{"compound": "NH3 + Si(OH)(SiH3)3 reaction yielding Si(OH)(NH2)(SiH3)2 + SiH4 in water", "system": "solutes in molecular (undissociated) form, 1 M in pure water, implicit solvation only", "method": "PBE0-D3(BJ)/SMD//B3LYP-D4", "remark": "checked against only a few measurements", "Gibbs free energy change for the reaction at 25 °C [kJ/mol]": -41.1}
{"compound": "the aqueous reaction H3PO4 + H8O7Si5 (SMILES O[Si]12O[SiH2]O[SiH](O[SiH2]O1)O[SiH2]O2) → H11O11PSi5 (SMILES O=P(O)(O)O[Si]1(O)O[SiH2]O[SiH](O[SiH2]O)O[SiH2]O1)", "system": "undissociated molecules at 1 mol/L in pure water, no explicit solvent", "method": "r2SCAN-D4/SMD//B3LYP-D4", "remark": "checked against only a few measurements", "Gibbs free energy change for the reaction at 25 °C [kJ/mol]": 13.5}
{"compound": "HCl + GaCl2(AsH2)(H2O) reaction yielding AsH3 + GaCl3(H2O) in water", "system": "solutes in molecular (undissociated) form, 1 M in pure water, implicit solvation only", "method": "ωB97M-V/SMD//B3LYP-D4", "remark": "checked against only a few measurements", "Gibbs free energy change for the reaction at 25 °C [kJ/mol]": -54.8, "electronic reaction energy [kJ/mol]": -50.6}
{"compound": "aqueous conversion of Si(NH2)3(NHBH2) and H3PO4 into BH2(NH2) and Si(NH2)3(OP(O)(OH)2)", "system": "solutes in molecular (undissociated) form, 1 M in pure water, implicit solvation only", "method": "ωB97M-V/C-PCM//B3LYP-D4", "remark": "checked against only a few measurements", "Gibbs free energy change for the reaction at 25 °C [kJ/mol]": -82.4}
{"compound": "H3PO4 + Si(OH)3(OBF2) reaction yielding P(O)(OH)2(OBF2) + Si(OH)4 in water", "system": "solutes in molecular (undissociated) form, 1 M in pure water, implicit solvation only", "method": "ωB97M-V/C-PCM//B3LYP-D4", "remark": "checked against only a few measurements", "Gibbs free energy change for the reaction at 25 °C [kJ/mol]": 21.6}
{"compound": "H2O + GeH2(OH)(SiH3) reaction yielding H2 + GeH(OH)2(SiH3) in water", "system": "solutes in molecular (undissociated) form, 1 M in pure water, implicit solvation only", "method": "r2SCAN-D4/SMD//B3LYP-D4", "remark": "checked against only a few measurements", "Gibbs free energy change for the reaction at 25 °C [kJ/mol]": -22.9}
{"compound": "NH2OH + Si(NH2)3(NHSiH3) reaction yielding Si(NH2)3(ONH2) + SiH3(NH2) in water", "system": "solutes in molecular (undissociated) form, 1 M in pure water, implicit solvation only", "method": "r2SCAN-D4/SMD//B3LYP-D4", "remark": "checked against only a few measurements", "Gibbs free energy change for the reaction at 25 °C [kJ/mol]": -29.2}
{"compound": "H2O + GeH(OH)2(SiH3) reaction yielding GeH(OH)3 + SiH4 in water", "system": "solutes in molecular (undissociated) form, 1 M in pure water, implicit solvation only", "method": "ωB97M-V/SMD//B3LYP-D4", "remark": "checked against only a few measurements", "Gibbs free energy change for the reaction at 25 °C [kJ/mol]": -41.2, "electronic reaction energy [kJ/mol]": -25.4}